Calculated properties

We ran r2SCAN on ScMg₄Ag₃In₂ (P4/mmm) (remark: the magnetic order is undecided) and found that its magnetization M is 0.00 μB/atom. We ran r2SCAN on ReOs₂GaGe₄ (Pnn2) and found that its magnetization M is 0.00 μB/atom. When Ti₄Nb₂GaAlH₂ (Amm2) is calculated with PBEsol, the magnetization M is 0.00 μB/atom. We ran r2SCAN+rVV10 on CsNaY₃(O₂)F₉ (P6̄m2) and found that its magnetization M is 0.00 μB/atom.